Computed values

crystal	symmetry	case	method	remark	result
CsRb2LaI6	R3	-	DFT (LDA)	doubtful: it includes the strain energy of another functional's geometry	ΔEf -1.77 eV per atom
AlNiMoNb	F-43m	-	PET-OMat-S (machine-learned potential)	-	G_VRH 59.99 GPa; isotropic Young's modulus in the Voigt–Reuss–Hill (VRH) scheme 161.5 GPa; elastic constant C11 233.9 GPa; elastic constant C12 145.6 GPa; elastic constant C44 73.70 GPa; ν (Hill average) 0.346
Pd2AsTe	P-6m2	-	DFT-PBEsol	-	volume 19.1 Å^3/atom
AuPdZr4	P4/mmm	-	BLYP	doubtful: it includes the strain energy of another functional's geometry	ΔEf -0.46 eV per atom
SnK2Cl2I4	C2/m	-	DFT-PBEsol	-	effective mass of electrons 0.39 mₑ
AgCu2PS4	Pmn21	+0.8% biaxial strain in the (001) plane	PET-OMat-S (machine-learned potential)	-	volume 19.0 Å^3/atom
Na3FrI4	Cmmm	-	PBEsol+SOC	-	calculated smallest direct gap 2.713 eV
AlCoF6	R-3	-	DFT-r2SCAN	-	total magnetic moment per atom 0.50 μB per atom
Mg4Rb2KCsP4	I4mm	+2% biaxial strain in the (100) plane	DFT (LDA)	-	calculated smallest direct gap 1.175 eV
SnAu4Pd	C2/m	-	BEEF-vdW	-	calculated band gap 0.00 eV
CoMnZrGe	F-43m	-3% biaxial strain in the (001) plane	B3LYP+SOC	-	calculated smallest direct gap 1.566 eV; E(ε) − E(0) 29.15 meV/atom; mean biaxial stress (tension positive) -11.56 GPa
Ag2CdSiSe4	I-42m	-	DFT-r2SCAN	-	hole conductivity effective mass (directional harmonic mean) 0.751 mₑ